Calculated properties

Crystal  Symmetry  System  Functional  Remark  Result
Ru(0001)-p(2×2)-O (θ = 1/4, hcp sites)  -  I atom (in HISi; bonded to Si, and to Ru of the surface) of reacted SiH2I2 (split into HISi (on O and Ru), H (on Ru) and I (on Ru)), adsorbate coverage of 0.99 per nm²  PBEsol ΔSCF on r2SCAN+rVV10 geometries  its lab check passed, but had no case like this; other products may be lower  I 3d5/2 core-level binding energy relative to EF (calibrated against one experimental peak) 619.45 eV
low-density amorphous structure of InGaZnO4 at 5.24 grams per cubic centimetre  -  O atom (bonded to 2 In and 1 Zn; 3.21 Å from the defect) at interstitial H (charge +1; as a hydroxyl; nearest metals Zn at 2.7 Å, Zn at 2.7 Å, Zn at 2.7 Å, Zn at 3.5 Å and In at 3.8 Å)  LAK on r2SCAN geometries  such values missed their lab check; a learned potential made the glass; the sign means little, as η is near 1  C_Q (e²qQ/h) of ¹⁷O -4.18 MHz
alpha-quartz SiO2  P3221  As on Si's site next to S on O's site, charge -1, atom: As with 3 O at 1.82 to 1.99 Å and 1 S at 2.28 Å, part of the defect  r2SCAN ΔSCF  such values missed their lab check  As 3d core-level shift with respect to As_Si in the +1 charge state -5.18 eV; As 3d initial-state CLS vs. As_Si (q = +1) -5.21 eV; final-state screening term in ΔEB(As 3d) relative to As_Si(q = +1) 0.03 eV
boron nitride  F-43m  under (111)[1-10] shear, all other stress components relaxed  r²SCAN  -  τ_true(γ = 1.4%) 5.05 GPa; τ_true(γ = 3.5%) 12.6 GPa; τ_true(γ = 7%) 24.8 GPa; τ_true(γ = 10.5%) 36.3 GPa; τ_true(γ = 14%) 46.8 GPa; τ_true(γ = 17.5%) 56.0 GPa